Computed values

crystal  symmetry  system  theory  remark  result
GdRu3B2  P6/mmm  -  DFT-HSE06  -  electronic density of states near the Fermi level (within about 0.4 eV) 0.411 states/eV per atom; spin polarization P close to the Fermi level 29.77 %; maximum local spin moment 7.237 μB
Al3Zn6Au2AgLa12  #5  -  DFT-r2SCAN  -  electronic density of states near the Fermi level (within about 0.4 eV) 0.839 states/eV per atom; formation energy referenced to the C2/m phases of La4AgZn2Al and La4AuZn2Al -0.978 meV atom⁻¹
Cu9Ni3Y  #2  -  DFT-PBEsol  -  electronic density of states near the Fermi level (within about 0.4 eV) 0.528 states/eV per atom
AuSn2Sb  R3m  neutral Au vacancy, 28-atom cell  DFT-r2SCAN  -  electronic density of states near the Fermi level (within about 0.4 eV) 0.467 states/eV per atom
ZnLa2Ca  #99  neutral lanthanum on the calcium site, supercell size: 32 atoms  DFT-HSE06  -  electronic density of states near the Fermi level (within about 0.4 eV) 0.948 states/eV per atom
Al4InPt3Ca2  #115  neutral interstitial calcium, supercell size: 30 atoms  DFT-PBEsol  -  electronic density of states near the Fermi level (within about 0.4 eV) 0.458 states/eV per atom
Zn2HfMg  #225  indium dopant on a zinc site, substituted fraction x = 1/16  GAM  -  electronic density of states near the Fermi level (within about 0.4 eV) 0.411 states/eV per atom
CaC6  #194  neutral interstitial calcium, supercell size: 42 atoms  DFT (LDA)  doubtful: the cell, or its vacuum, may be too small for this result  electronic density of states near the Fermi level (within about 0.4 eV) 0.188 states/eV per atom
Nb3Ru4In  R-3m  Cu substituting for Ru (next to 1 In, 7 Nb and 6 Ru), 1 in 16  DFT-PBEsol  -  electronic density of states near the Fermi level (within about 0.4 eV) 0.786 states/eV per atom
ZnCaF5  #15  mercury dopant on a zinc site, substituted fraction x = 1/4  DFT-r2SCAN  -  electronic density of states near the Fermi level (within about 0.4 eV) 0.470 states/eV per atom
MgNi2AsO6  R3  Si substituting for As, 1 in 4  OFR2  -  electronic density of states near the Fermi level (within about 0.4 eV) 0.201 states/eV per atom; spin polarization P close to the Fermi level 94.96 %; total magnetization of the cell 11 μB; maximum local spin moment 1.381 μB
Nb5Ta3N12  #6  -  GAM  doubtful: the cells may differ in a second way, such as a distortion that only some of them made, so their differences needn't come from the stated change  electronic density of states near the Fermi level (within about 0.4 eV) 0.255 states/eV per atom